Calculated properties

HSE run on beta-Si3N4, Ti dopant on a Si site, charge -1, spin 1/2, about Cs symmetry, nucleus: N with 2 Si at 1.67 Å and 1 Ti at 1.94 Å, 1.94 Å from the atom with the most spin finished: smallest-magnitude principal value of the ¹⁴N hyperfine tensor = -3.31 MHz, nitrogen-14 hyperfine interaction tensor eigenvalue with the middle absolute value = -4.42 MHz, ¹⁴N HFC tensor principal value of greatest magnitude = -5.95 MHz, core polarisation term of the ¹⁴N isotropic HFCC = 0.36 MHz